Simulation summary

Crystal; System; Method; Remark; net Bader charge of the lower Re normalized to interface area [e/nm²]; Areal Bader charge density of the top Cu [e/nm²]
hcp Re(0001)/fcc Cu(111) interface; listed bottom to top, common cell with 13:16 surface unit cells, peak strain 0.8%, successive crystals' close-packed directions rotated 14°; r2SCAN; an idealized interface; 0.5; -0.5